Simulation summary

| crystal | space group | system | functional | remark | result |
|---|---|---|---|---|---|
| the gas-phase reaction GeMe2(NMe2)2 → GeMe(NMe2)2 + Me | - | - | a collision-limit estimate on r2SCAN-D4//PBE0-D3(BJ) | not checked against measurements | log10 of an upper bound on the high-pressure rate constant in s⁻¹ at 200 °C -12.9; log10 of an upper bound on the high-pressure rate constant in s⁻¹ at 300 °C -7.3; log10 of an upper bound on the high-pressure rate constant in s⁻¹ at 400 °C -3.4 |
| HfO2 | Pca21 | interstitial Au | DD-RSH-CAM | a lower state may be missing; the carriers may be the host's own; a further charge may be stable; this method missed its lab check | minimum stable charge state -1 e |
| Cu_Co substitutional defect at the Σ11 (113) symmetric [1-10]-tilt grain boundary in fluorite CoSi2 | - | 1 solute atom per 0.94 nm² | r2SCAN | not checked against measurements; the host has moments that may be an artifact; the fracture surfaces are metastable | free-surface minus interface segregation energy per solute atom (Rice-Wang, negative = embrittling), with the solute at its as-cleaved surface site -0.56 eV; ΔW_sep per unit area, no solute redistribution after cleavage -0.10 J/m2; E_seg^FS (substitutional in bulk CoSi2 → as-cleaved surface site, negative = bound) -0.57 eV |
| Au single atom on defective free-standing 1H-MoTe2 monolayer with one missing Mo atom | - | - | RPBE on r2SCAN+rVV10 geometries | the same calculation in r2SCAN+rVV10 missed its lab check | Eb at the lowest-energy site, relative to the free atom (positive = bound) 2.70 eV; energy at the top of the pass-through barrier, relative to the atom far from the sheet -1.08 eV; ΔE_min (ref. adatom on pristine sheet) -2.06 eV; energy of the penetration transition state referenced to the adatom on the pristine sheet -0.44 eV |
| a-Ta2O5 (4.7 OH/nm²) | - | reaction MoCl5 → MoCl4* + Cl* at a full inhibitor layer of aniline (bound by aniline + OH* → C6H6N* + H2O; 3.9 per nm²), less one molecule per cell,, supercell area 1.27 nm², p_gas = 10 Pa | transition-state theory on optB88-vdW//r2SCAN+rVV10 | not checked against measurements; an unconfirmed saddle; one patch of a glass that a learned potential made; the adsorbed precursor is ionized, so this holds only at about one per cell; the slab has a lower form; with estimated vibrations | log10(k/s⁻¹) from the adsorbed state at 400 °C 7.0 |
| gaseous BMe2(AsH3) | - | name: (arsine)dimethylboron | r2SCAN-D4//ωB97X-D3(BJ) | not checked against measurements | anion vertical detachment energy (after anion rearrangement) 3.02 eV |
| (001)-oriented zirconium trialuminide surface | No. 139 | outer planes as cut: Zr/Al/Al2/Al at depths of 0.0/0.1/2.3/4.4 Å, axes: 4.0 × 4.0 × 17.3 Å | optB88-vdW//rev-vdW-DF2 | not checked against measurements | specific surface energy (at mid-range chemical potentials) 2.23 J/m2 |
| gas-phase formation of SiCl3OCH(CH3)2 and H2 from SiHCl3 and CH3CH(CH3)OH by protonolysis | - | - | ωB97X-D3(BJ) | - | entropy of activation at 298 K and 1 bar (singlet pathway, from separated reactants) -178.7 J/(mol K); zero-point vibrational energy contribution to the enthalpy of activation from separated reactants along the singlet path -6.4 kJ/mol |
| gas-phase dissociative ionization e⁻ + Se(NH2)(NEtMe) → Se(NH2)⁺ + NEtMe + 2 e⁻ | - | - | r2SCAN-D4//ωB97X-D3(BJ) | not checked against measurements | 0 K thermochemical threshold energy 10.30 eV |
| one W atom on free-standing graphene with a single C vacancy whose 3 rim atoms are replaced by N | - | - | rev-vdW-DF2 on r2SCAN+rVV10 geometries | the same calculation in r2SCAN+rVV10 missed its lab check | energy at the top of the pass-through barrier, relative to the atom far from the sheet -3.45 eV; energy of the penetration transition state referenced to the adatom on the pristine sheet -2.78 eV |
| Al at the Σ9 (221)[1-10] symmetric tilt grain boundary in bcc Mo | - | substituting for Mo, 1.12 solute atoms per nm² | PBEsol + Landauer transport | the same calculation in r2SCAN missed its lab check on pure metals' clean boundaries; may not be converged | change in specific resistance relative to the clean grain boundary -0.020 fΩ m²; specific resistance 0.826 fΩ m²; average electron reflection coefficient 50.6 %; Landauer conductance per unit area 0.6121 ×10¹⁵ S/m² |
| amorphous In-Ga oxide (In:Ga = 1:2) | - | O atom (bonded to 1 In and 3 Ga; 3.87 Å from the defect) at an O vacancy holding two H (charge 0; as two H on metals; the missing O was bonded to 1 In and 2 Ga; nearest metals Ga at 1.9 Å, In at 2.4 Å, In at 3.1 Å, Ga at 3.3 Å and Ga at 3.4 Å) | r2SCAN | not checked against measurements; a learned potential made the glass; includes a lasting rearrangement of the glass; with the core hole its sign may differ | initial-state O 1s core-level binding energy shift relative to the O average in the defect-free film 0.08 eV; initial-state O 1s core-level binding energy shift relative to the same atom in the defect-free structure 0.21 eV |
| reaction cyclo[CH2CH2CH2CH2CH2]* → cyclo[CH2CH2CH2CH2CH]* + H* on Si-terminated TaSi2(10-12) | - | - | RPBE//rev-vdW-DF2 | the barrier may be too low, as DFT didn't follow the whole path | transition-state energy referenced to the vapour-phase reactant 1.77 eV |
| F_O in amorphous In-Ga-Zn-O (In:Ga:Zn = 3:1:2) | - | Fermi level at the conduction band edge, reference states ½F2 and ½O2, oxygen site with original nearest neighbors Ga (1.80 Å) and In (2.07, 2.24 Å) | HSE06 (relaxed in HSE06) | a learned potential made the glass; not checked against measurements; one site in one model | ΔEf (charge +1) -1.22 eV |
| beta-gallium oxide | - | Al-for-Ga substitution complexed with an O self-interstitial (Al_Ga–O_i), minimum-energy configuration at every charge state | HSE06 | not checked against measurements | E(2−/0) - E_VBM 3.26 eV; pressure dependence of the (0/-2) level above EV, d(ET − EV)/dP 4 meV/GPa; linear pressure coefficient of E_CBM − ε(0/-2) 42 meV/GPa |
| Al3Li | No. 221 | vacancies created by randomly removing Al atoms, 8% of Al sites, equivalent to 5.8 per 100 total lattice sites | r2SCAN on PBEsol geometries | - | approx. Li share of PDOS(EF) 13 %; approx. Al share of PDOS(EF) 87 % |